First-principles data

[MEAM (force field)] Mn₃Fe₂Ni₂ (space group Imm2) (remark: without LO-TO splitting): highest optical phonon frequency at Γ = 248 1/cm
[PBEsol+SOC] La2NiVO6 (space group R-3), at 4.5 GPa: magnetization M = 0.10 μB per atom
[vdW-DF-C09] PdAu6Sn (space group I4/mmm): density of states N(E) averaged over approximately EF ± 0.2 eV = 0.262 states/eV per atom
[hybrid DFT (HSE06)] ordered Mg₀.₅Cd₀.₅S (space group P3m1), +1% (10-10) biaxial strain: c lattice constant = 6.692 Å, density = 3.428 g/cm3, ⟨dNN⟩ = 2.486 Å, minimum distance from Mg to its nearest neighbors = 2.467 Å, longest Mg bond length in the first coordination shell = 2.484 Å, εzz (z normal to the (10-10) plane) = -1.034 %
[PET-OMat-S (machine-learned potential)] Sc₃InAlN₅ (space group R3m): formation enthalpy = -1.31 eV/atom
[DFT (LDA)] Zr₄GeC₂Se (space group P-6m2): density of states N(E) averaged over approximately EF ± 0.2 eV = 0.366 states/eV per atom
[hybrid DFT (HSE06)] NaAg2LaP2 (space group P-3m1) (remark: doubtful: it includes the strain energy of another functional's geometry): formation enthalpy = -0.74 eV/atom
[hybrid DFT (HSE06)] HfZr₆In (space group Cmmm), Cmmm-type ordering: density of states N(E) averaged over approximately EF ± 0.4 eV = 0.901 states/eV per atom
[DFT (r2SCAN)] CsIBr2 (space group P63/mmc): electron effective mass m* = 1.20 m_e
[PET-OMat-S (machine-learned potential)] Ru₃AgCo₃ (space group R3m): formation enthalpy = 0.29 eV/atom
[optPBE-vdW] Sc₂GeSe₄ (space group P-1): calculated VBM–CBM gap = 0.45 eV
[DFT (PBEsol)] BaRu3Ni2 (space group P6/mmm) (remark: without LO-TO splitting): highest optical phonon frequency at Γ = 242 1/cm
[DFT (r2SCAN)] KMgIrCl₆ (space group P312): direction-averaged hole mass mh (harmonic mean) = 3.308 m_e, median optical excitation energy = 9.694 eV
[optPBE-vdW] TaV₂C₂ (space group R-3m): formation enthalpy = -0.57 eV/atom
[DFT (r2SCAN)] Al4CO4 (space group Cmc21), -0.5% uniaxial strain along [100]: median optical excitation energy = 9.792 eV, ΔE vs. the undeformed cell = 0.238 meV atom⁻¹, uniaxial normal stress (compression negative) = -1.159 GPa
[DFT (r2SCAN)] Zr₅BSn₃ (space group P6₃/mcm), under uniaxial strain of -0.5% in the [1-100] direction: average volume per atom = 20.5 Å³ per atom
[DFT (PBEsol)] Ba2InSnP (space group P21/m): calculated VBM–CBM gap = 0.00 eV
[r²SCAN+D3(BJ)] Ti₂PtSe₆ (space group C2/m): formation enthalpy = -0.97 eV/atom
[TM] MnCo₂ (space group Fd-3m): formation enthalpy = 0.05 eV/atom
[PET-OMAD-S (machine-learned potential)] Ni₂PdSn (space group Ama2), under 4 GPa: average volume per atom = 13.3 Å³ per atom
[DFT (r2SCAN)] BaGa₂HfO₆ (space group P4/mmm): direction-averaged hole mass mh (harmonic mean) = 1.209 m_e
[MACE-MPA-0 (machine-learned potential)] MnIr2Sn (space group Fm-3m): softest optical mode frequency at q = 0 (negative if unstable) = 107.1 1/cm
[MACE-MPA-0 (machine-learned potential)] NaZnCdInS₄ (space group P1), ordered P1 structure with 80% unlike-atom pairs: formation enthalpy = -0.74 eV/atom
[HSE12s] TaNb₂W₄Ru (space group R-3m): average volume per atom = 16.1 Å³ per atom
[DFT (PBEsol)] YRu₂Hg₃ (space group P6/mmm), fixed YRu₂Zn₃ cell: Debye temperature derived from elastic moduli = 325.1 K
[evGW0@r²SCAN] Ge3Cl8 (space group F-43c), at 4 GPa: calculated VBM–CBM gap = 6.64 eV
[DFT (PBEsol)] chalcopyrite zinc germanium phosphide, -1% (110) biaxial strain: direction-averaged hole mass mh (harmonic mean) = 0.200 m_e, ΔE vs. the undeformed cell = 2.332 meV atom⁻¹, mean biaxial stress (tension positive) = -1.844 GPa; vs experiment: unstrained ZnGeP2 (I-42d): hole mass 0.5 m_e (260 to 430 K, transport)
[r²SCAN+rVV10] Ti2NbMoS8 (space group Pmm2) (remark: doubtful): k at 589 nm = 0.688
[r²SCAN+D3(BJ)] PtNb₂S₆ (space group C2/m), under 1.5 GPa: average volume per atom = 18.6 Å³ per atom
[DFT (r2SCAN)] HgSc4As4Se (space group R3m): electron effective mass m* = 3.10 m_e
[hybrid DFT (HSE06)] InWN₃ (space group Pmc2₁), +2% (001) biaxial strain: calculated VBM–CBM gap = 1.87 eV
[DFT (r2SCAN)] Ta₂MoO₈ (space group Cmm2), +2.4% (100) biaxial strain: direction-averaged hole mass mh (harmonic mean) = 2.684 m_e, ΔE vs. the undeformed cell = 16.64 meV atom⁻¹, mean biaxial stress (tension positive) = 7.640 GPa